Calculated properties

With DFT (PBEsol), we obtain for LaAu (Cmcm) an electronic DOS in a window of about ±0.4 eV centered on the Fermi energy of 0.819 states/eV per atom.
With optB88-vdW, we obtain for a neutral missing tungsten atom (VW) (next to 6 Ge and 4 Si) in ordered WGe₀.₇₅Si₁.₂₅ (Amm2) (24-atom cell) an electronic DOS in a window of about ±0.4 eV centered on the Fermi energy of 0.239 states/eV per atom.